compound, space group, system, method, remark, result, experiment
SnPBr, "P3m1, No. 156", -, HSE06@PBE, -, theoretical Eg^dir 1.764 eV, -
CoNiF₄, "Cmmm, No. 65", -, DFT (PBE), -, cell volume per atom 12 A^3/atom, -
WSe2, R3m, on the lattice of WS2, rVV10, -, elastic stiffness constant C33 159.8 GPa; elastic stiffness constant C44 43.56 GPa, -
In₆Se₅S, "Cm, No. 8", -, r2SCAN+rVV10, doubtful: it includes the strain energy of another functional's geometry, ΔEf -0.7 eV per atom, -
D019 MoRh₃, "P6₃/mmc, No. 194", -, SevenNet-0 (machine-learned potential), -, ΔEf -0.3 eV per atom, -
C, -, "sheet, -0.5% biaxial strain in its plane", hybrid DFT (HSE06), -, theoretical band gap Eg 0.0 eV, -
Sn₅C₃, "Cm, No. 8", -, rSCAN, doubtful: it includes the strain energy of another functional's geometry, ΔEf 0.9 eV per atom, -
tungstia, "P4/nmm, No. 129", -4.5% biaxial strain in the (110) plane, GW (G0W0@PBE), -, theoretical band gap Eg 1.2 eV, unstrained WO3 (monoclinic): band gap = 2.6 eV (approximate value)
FeCoB, "Fmmm, No. 69", -, MACE-MPA-0 (machine-learned potential), -, cell volume per atom 9 A^3/atom, -
VW₂Mo₃C₆, "P3m1, No. 156", -, MACE-MPA-0 (machine-learned potential), -, lowest zone-center optical phonon frequency (negative if imaginary) 63.12 cm-1, -
CuScCl2Br2, Cm, -, WC, -, theoretical Eg^dir 0.684 eV, -
fluorite-type cobalt disilicide, -, at 3 GPa, DFT (PBEsol), -, lowest zone-center optical phonon frequency (negative if imaginary) 350.8 cm-1, -
Cu₃In₂ScO₆, "P3̄m1, No. 164", -, MACE-MPA-0 (machine-learned potential), -, ΔEf -1.7 eV per atom, -
strontium magnesium tungstate, "P4/mbm, No. 127", -, DFT (PBEsol), -, relative energy E_rel (reference: I4/m ordering) 182.5 meV/atom, -
Hf₂ZrSSe₅, "P3m1, No. 156", -, PBE+D3(BJ), -, theoretical band gap Eg 0.2 eV, -
orthorhombic tungsten diphosphide, -, -1.2% biaxial strain in the (001) plane, PET-MAD-S 1.6 (machine-learned potential), -, E_strained − E_unstrained 4.773 meV/atom; mean in-plane stress σ∥ (positive = tensile) -4.393 GPa, -